First-principles data

rev-vdW-DF2 run on elementary step CCHCCH2O* + O* → CCHCCHO* + OH* on Ru(10-11) (remark: this method missed its lab check) finished: activation energy Ea (reference: reactants adsorbed separately) = 1.57 eV
rev-vdW-DF2 run on Mo(110) surface reaction H* + Al(CH3)* → CH4* + Al* (remark: this method missed its lab check; only an estimate, as no saddle converged) finished: activation energy Ea (reference: reactants adsorbed separately) = 1.31 eV
r²SCAN+rVV10//rev-vdW-DF2 run on the reaction NH2* + O* → NH* + OH* on Rh(111) (remark: the same calculation in rev-vdW-DF2 missed its lab check; the slab's lower magnetic state isn't used) finished: activation energy Ea (reference: reactants adsorbed separately) = 1.32 eV
rev-vdW-DF2 run on Langmuir–Hinshelwood step cyclo[CCCHCHCHCH](a) + O(a) → cyclo[CCCCHCHCH](a) + OH(a) over Ir(211) (remark: this method missed its lab check; the barrier may be too low, as DFT didn't follow the whole path) finished: activation energy Ea (reference: reactants adsorbed separately) = 1.79 eV